Calculated properties

Formula  Space group  Theory  Remark  Result
RbCd4P2As  R-3m  WC  -  polycrystalline shear modulus in the Voigt-Reuss-Hill approximation 23.81 GPa; aggregate Young's modulus Y (VRH) 61.52 GPa; elastic stiffness constant C$_{11}$ 95.77 GPa; elastic stiffness constant C$_{12}$ 46.10 GPa; elastic stiffness constant C$_{13}$ 27.64 GPa
cadmium lead sulfide (CdPbS$_{2}$)  C2/m  rev-vdW-DF2  -  polycrystalline shear modulus in the Voigt-Reuss-Hill approximation 27.35 GPa; aggregate Young's modulus Y (VRH) 71.22 GPa; VRH Poisson's ratio 0.302; polycrystalline longitudinal sound velocity 3.816 km s⁻¹; v$_{t}$ (polycrystal) 2.032 km s⁻¹; θ$_{D}$ from elastic constants 234.2 K
ZrPd5In4  P4/mmm  PET-OMat-S (machine-learned potential)  -  polycrystalline shear modulus in the Voigt-Reuss-Hill approximation 25.73 GPa; aggregate Young's modulus Y (VRH) 71.12 GPa; elastic stiffness constant C$_{11}$ 115.9 GPa; elastic stiffness constant C$_{12}$ 95.57 GPa; elastic stiffness constant C$_{13}$ 88.11 GPa; elastic stiffness constant C$_{33}$ 126.9 GPa
tantalum vanadium silicide (Ta$_{5}$VSi$_{2}$)  P$\bar{4}$m2  PET-OMat-S (machine-learned potential)  -  polycrystalline shear modulus in the Voigt-Reuss-Hill approximation 78.06 GPa; aggregate Young's modulus Y (VRH) 205.8 GPa; maximum zone-centre phonon frequency ω$_{max}$ of the modelled cell 285.4 1/cm; VRH Poisson's ratio 0.318; polycrystalline longitudinal sound velocity 4.764 km s⁻¹; v$_{t}$ (polycrystal) 2.460 km s⁻¹
tantalum ruthenium oxide (TaRuO$_{4}$)  I4$_{1}$md  PBEsol  doubtful  polycrystalline shear modulus in the Voigt-Reuss-Hill approximation 103.9 GPa; aggregate Young's modulus Y (VRH) 275.4 GPa; elastic stiffness constant C$_{11}$ 577.8 GPa; elastic stiffness constant C$_{12}$ 46.10 GPa; elastic stiffness constant C$_{13}$ 191.6 GPa; elastic stiffness constant C$_{33}$ 356.2 GPa
Nb$_{3}$Ag$_{2}$ intermetallic  Fmmm  PET-MAD-S 1.6 (machine-learned potential)  -  polycrystalline shear modulus in the Voigt-Reuss-Hill approximation 40.67 GPa; aggregate Young's modulus Y (VRH) 111.2 GPa; VRH Poisson's ratio 0.367; polycrystalline longitudinal sound velocity 4.577 km s⁻¹; v$_{t}$ (polycrystal) 2.095 km s⁻¹; θ$_{D}$ from elastic constants 269.6 K
barium calcium germanide (BaCa$_{3}$Ge$_{2}$)  Pmc2$_{1}$  SevenNet-l3i5 (machine-learned potential)  -  polycrystalline shear modulus in the Voigt-Reuss-Hill approximation 14.16 GPa; aggregate Young's modulus Y (VRH) 37.08 GPa; VRH Poisson's ratio 0.309; polycrystalline longitudinal sound velocity 3.794 km s⁻¹; v$_{t}$ (polycrystal) 1.994 km s⁻¹; θ$_{D}$ from elastic constants 210.6 K
Al$_{6}$P$_{5}$As  C222  PBEsol  -  polycrystalline shear modulus in the Voigt-Reuss-Hill approximation 44.59 GPa; aggregate Young's modulus Y (VRH) 113.7 GPa; VRH Poisson's ratio 0.275; Vickers hardness H$_{V}$ from an empirical formula 6.733 GPa
Hf2TiRu4Al  Pmmm  MACE-MPA-0 (machine-learned potential)  -  polycrystalline shear modulus in the Voigt-Reuss-Hill approximation 109.7 GPa; aggregate Young's modulus Y (VRH) 280.6 GPa; maximum zone-centre phonon frequency ω$_{max}$ of the modelled cell 287.7 1/cm; formation energy referenced to the Pmmm phases of Hf$_{3}$Ru$_{4}$Al and Ti$_{3}$Ru$_{4}$Al 21.41 meV/atom; VRH Poisson's ratio 0.279; polycrystalline longitudinal sound velocity 5.664 km s⁻¹
mercury magnesium selenide (HgMgSe$_{2}$)  I$\bar{4}$2d  PBEsol  -  polycrystalline shear modulus in the Voigt-Reuss-Hill approximation 14.38 GPa; aggregate Young's modulus Y (VRH) 39.30 GPa; elastic stiffness constant C$_{11}$ 58.83 GPa; elastic stiffness constant C$_{12}$ 43.10 GPa; elastic stiffness constant C$_{13}$ 43.91 GPa; elastic stiffness constant C$_{33}$ 62.15 GPa
Hf2PtS2Se4  Cm  MACE-MPA-0+D3(BJ) (machine-learned potential)  -  polycrystalline shear modulus in the Voigt-Reuss-Hill approximation 20.07 GPa; aggregate Young's modulus Y (VRH) 52.15 GPa; maximum zone-centre phonon frequency ω$_{max}$ of the modelled cell 309.8 1/cm; VRH Poisson's ratio 0.299
GaAl3As2Sb2  Cm  PET-OMat-S (machine-learned potential)  -  polycrystalline shear modulus in the Voigt-Reuss-Hill approximation 32.90 GPa; aggregate Young's modulus Y (VRH) 82.49 GPa; VRH Poisson's ratio 0.254; Vickers hardness H$_{V}$ from an empirical formula 4.968 GPa; polycrystalline longitudinal sound velocity 4.859 km s⁻¹; v$_{t}$ (polycrystal) 2.792 km s⁻¹
HfTiZr$_{6}$Pd$_{4}$ intermetallic  I4mm  PET-OMAD-S (machine-learned potential)  -  polycrystalline shear modulus in the Voigt-Reuss-Hill approximation 34.16 GPa; aggregate Young's modulus Y (VRH) 93.93 GPa; maximum zone-centre phonon frequency ω$_{max}$ of the modelled cell 228.7 1/cm; formation energy referenced to the P4mm phases of HfZr$_{3}$Pd$_{2}$ and TiZr$_{3}$Pd$_{2}$ 5.132 meV/atom; VRH Poisson's ratio 0.375; polycrystalline longitudinal sound velocity 4.407 km s⁻¹
Ti$_{2}$CrRh intermetallic  P4/mmm  PET-OMat-S (machine-learned potential)  -  polycrystalline shear modulus in the Voigt-Reuss-Hill approximation 66.88 GPa; aggregate Young's modulus Y (VRH) 176.8 GPa; elastic stiffness constant C$_{11}$ 254.2 GPa; elastic stiffness constant C$_{12}$ 127.7 GPa; elastic stiffness constant C$_{13}$ 110.5 GPa; elastic stiffness constant C$_{33}$ 281.3 GPa
Ga$_{2}$Se$_{2}$Te  I4$_{1}$md  SG4  -  polycrystalline shear modulus in the Voigt-Reuss-Hill approximation 16.13 GPa; aggregate Young's modulus Y (VRH) 39.00 GPa; elastic stiffness constant C$_{11}$ 51.61 GPa; elastic stiffness constant C$_{12}$ 12.16 GPa; elastic stiffness constant C$_{13}$ 9.08 GPa; elastic stiffness constant C$_{33}$ 39.32 GPa
Ir$_{2}$AuZn$_{3}$ intermetallic  P2/m  PET-OMAD-S (machine-learned potential)  -  polycrystalline shear modulus in the Voigt-Reuss-Hill approximation 69.28 GPa; aggregate Young's modulus Y (VRH) 185.7 GPa; VRH Poisson's ratio 0.340; polycrystalline longitudinal sound velocity 4.291 km s⁻¹; v$_{t}$ (polycrystal) 2.113 km s⁻¹; θ$_{D}$ from elastic constants 294.0 K
Ta$_{3}$NbCo$_{12}$ intermetallic  Im$\bar{3}$m  MACE-MPA-0 (machine-learned potential)  -  polycrystalline shear modulus in the Voigt-Reuss-Hill approximation 115.7 GPa; aggregate Young's modulus Y (VRH) 299.1 GPa; maximum zone-centre phonon frequency ω$_{max}$ of the modelled cell 259.9 1/cm; formation energy referenced to the Pm$\bar{3}$m phases of TaCo$_{3}$ and NbCo$_{3}$ -1.900 meV/atom; VRH Poisson's ratio 0.292; polycrystalline longitudinal sound velocity 5.869 km s⁻¹
cesium rubidium palladium selenide (Cs$_{3}$RbPd$_{2}$Se$_{4}$)  Cm  SevenNet-l3i5+D3(BJ) (machine-learned potential)  -  polycrystalline shear modulus in the Voigt-Reuss-Hill approximation 10.81 GPa; aggregate Young's modulus Y (VRH) 28.73 GPa; maximum zone-centre phonon frequency ω$_{max}$ of the modelled cell 199.0 1/cm; formation energy referenced to the Immm phases of Rb$_{2}$PdSe$_{2}$ and Cs$_{2}$PdSe$_{2}$ 3.904 meV/atom; VRH Poisson's ratio 0.329; polycrystalline longitudinal sound velocity 2.815 km s⁻¹
Pt4Ag2Se3S3  P3m1  PET-OMat-S+D3(BJ) (machine-learned potential)  -  polycrystalline shear modulus in the Voigt-Reuss-Hill approximation 25.88 GPa; aggregate Young's modulus Y (VRH) 69.95 GPa; maximum zone-centre phonon frequency ω$_{max}$ of the modelled cell 333.3 1/cm; formation energy referenced to the P$\bar{3}$m1 phases of Pt$_{2}$AgSe$_{3}$ and Pt$_{2}$AgS$_{3}$ 6.954 meV/atom; VRH Poisson's ratio 0.351; polycrystalline longitudinal sound velocity 3.404 km s⁻¹
Ni$_{10}$Au$_{2}$InCo$_{3}$ intermetallic  Pmmm  PET-OMat-S (machine-learned potential)  -  polycrystalline shear modulus in the Voigt-Reuss-Hill approximation 69.41 GPa; aggregate Young's modulus Y (VRH) 183.8 GPa; maximum zone-centre phonon frequency ω$_{max}$ of the modelled cell 279.9 1/cm; formation energy referenced to the I4/mmm phases of Ni$_{5}$AuIn$_{2}$ and Ni$_{5}$AuCo$_{2}$ 25.05 meV/atom; VRH Poisson's ratio 0.324; polycrystalline longitudinal sound velocity 4.997 km s⁻¹
Al$_{2}$Ga$_{4}$P$_{5}$As  P1  HSE06  -  polycrystalline shear modulus in the Voigt-Reuss-Hill approximation 53.32 GPa; aggregate Young's modulus Y (VRH) 132.6 GPa; formation energy referenced to the C2 phases of Ga$_{6}$P$_{5}$As and Al$_{6}$P$_{5}$As 3.961 meV/atom; VRH Poisson's ratio 0.243; Vickers hardness H$_{V}$ from an empirical formula 8.051 GPa; polycrystalline longitudinal sound velocity 6.485 km s⁻¹
Sc$_{3}$Ag$_{3}$Te$_{2}$Se$_{4}$  C2/m  PET-MAD-S 1.6+D3(BJ) (machine-learned potential)  -  polycrystalline shear modulus in the Voigt-Reuss-Hill approximation 22.57 GPa; aggregate Young's modulus Y (VRH) 60.72 GPa; maximum zone-centre phonon frequency ω$_{max}$ of the modelled cell 259.5 1/cm; formation energy referenced to the P$\bar{3}$m1 phases of ScAgTe$_{2}$ and ScAgSe$_{2}$ 4.764 meV/atom; VRH Poisson's ratio 0.345; polycrystalline longitudinal sound velocity 3.916 km s⁻¹
Hg$_{4}$ZnSe$_{4}$Te  Imm2  Stillinger-Weber (force field)  -  polycrystalline shear modulus in the Voigt-Reuss-Hill approximation 19.43 GPa; aggregate Young's modulus Y (VRH) 51.89 GPa; VRH Poisson's ratio 0.336; polycrystalline longitudinal sound velocity 3.184 km s⁻¹; v$_{t}$ (polycrystal) 1.583 km s⁻¹; θ$_{D}$ from elastic constants 174.0 K
barium strontium magnesium oxide (Ba$_{2}$SrMg$_{3}$O$_{6}$)  C2  PBEsol  -  polycrystalline shear modulus in the Voigt-Reuss-Hill approximation 39.82 GPa; aggregate Young's modulus Y (VRH) 103.6 GPa; maximum zone-centre phonon frequency ω$_{max}$ of the modelled cell 635.2 1/cm; formation energy referenced to the P3121 phases of BaMgO$_{2}$ and SrMgO$_{2}$ 3.311 meV/atom; VRH Poisson's ratio 0.300; polycrystalline longitudinal sound velocity 5.541 km s⁻¹
sodium thallium arsenide (Na$_{2}$TlAs)  P2$_{1}$/m  PET-OMat-S (machine-learned potential)  -  polycrystalline shear modulus in the Voigt-Reuss-Hill approximation 8.34 GPa; aggregate Young's modulus Y (VRH) 21.59 GPa; VRH Poisson's ratio 0.294; polycrystalline longitudinal sound velocity 2.407 km s⁻¹; v$_{t}$ (polycrystal) 1.300 km s⁻¹; θ$_{D}$ from elastic constants 143.3 K
Ti$_{5}$V$_{3}$Cr$_{16}$ intermetallic  P$\bar{4}$3m  MACE-MPA-0 (machine-learned potential)  -  polycrystalline shear modulus in the Voigt-Reuss-Hill approximation 57.94 GPa; aggregate Young's modulus Y (VRH) 157.4 GPa; maximum zone-centre phonon frequency ω$_{max}$ of the modelled cell 334.8 1/cm; formation energy referenced to the Fd$\bar{3}$m phases of TiCr$_{2}$ and VCr$_{2}$ -12.95 meV/atom; VRH Poisson's ratio 0.358; polycrystalline longitudinal sound velocity 6.394 km s⁻¹
zirconium selenide (ZrSe$_{2}$)  C2/m  MACE-MPA-0 (machine-learned potential)  -  polycrystalline shear modulus in the Voigt-Reuss-Hill approximation 28.46 GPa; aggregate Young's modulus Y (VRH) 71.99 GPa; VRH Poisson's ratio 0.265; polycrystalline longitudinal sound velocity 3.775 km s⁻¹; v$_{t}$ (polycrystal) 2.135 km s⁻¹; θ$_{D}$ from elastic constants 251.9 K
CsRbScAgF6  R3  PBEsol  -  polycrystalline shear modulus in the Voigt-Reuss-Hill approximation 12.15 GPa; aggregate Young's modulus Y (VRH) 33.66 GPa; maximum zone-centre phonon frequency ω$_{max}$ of the modelled cell 513.4 1/cm; VRH Poisson's ratio 0.385; polycrystalline longitudinal sound velocity 3.746 km s⁻¹; v$_{t}$ (polycrystal) 1.618 km s⁻¹
WPt$_{5}$ intermetallic  Cmmm  EAM (force field)  -  polycrystalline shear modulus in the Voigt-Reuss-Hill approximation 42.18 GPa; aggregate Young's modulus Y (VRH) 119.2 GPa; VRH Poisson's ratio 0.413; polycrystalline longitudinal sound velocity 3.719 km s⁻¹; v$_{t}$ (polycrystal) 1.430 km s⁻¹; θ$_{D}$ from elastic constants 193.4 K
RuNi2Cu  R3m  PET-OMat-S (machine-learned potential)  -  polycrystalline shear modulus in the Voigt-Reuss-Hill approximation 89.63 GPa; aggregate Young's modulus Y (VRH) 234.2 GPa; elastic stiffness constant C$_{11}$ 357.5 GPa; elastic stiffness constant C$_{12}$ 145.2 GPa; elastic stiffness constant C$_{13}$ 120.5 GPa; elastic stiffness constant C$_{33}$ 331.6 GPa
Sc2Te3  R-3  WC  -  polycrystalline shear modulus in the Voigt-Reuss-Hill approximation 26.66 GPa; aggregate Young's modulus Y (VRH) 65.16 GPa; elastic stiffness constant C$_{11}$ 70.40 GPa; elastic stiffness constant C$_{12}$ 20.21 GPa; elastic stiffness constant C$_{13}$ 24.83 GPa; elastic stiffness constant C$_{33}$ 71.29 GPa
scandium silver selenide (Sc$_{5}$AgSe$_{8}$)  F$\bar{4}$3m  PET-OMat-S (machine-learned potential)  -  polycrystalline shear modulus in the Voigt-Reuss-Hill approximation 14.53 GPa; aggregate Young's modulus Y (VRH) 40.23 GPa; elastic stiffness constant C$_{11}$ 70.18 GPa; elastic stiffness constant C$_{12}$ 52.00 GPa; elastic stiffness constant C$_{44}$ 19.89 GPa; maximum zone-centre phonon frequency ω$_{max}$ of the modelled cell 286.7 1/cm